| Crystal | Symmetry | Functional | Mean atomic volume [Å³ per atom] |
|---|---|---|---|
| SrCa4La3 | #229 | PBE | 40.3 |
| KRbTa2O6 | C2/m | SevenNet-l3i5 (machine-learned potential) | 16.8 |
| Mg5Zn3O8 | I4/mmm | PET-MAD-S 1.6 (machine-learned potential) | 9.5 |
| CoNiF4 | #65 | CHGNet 0.3.0 (machine-learned potential) | 11.9 |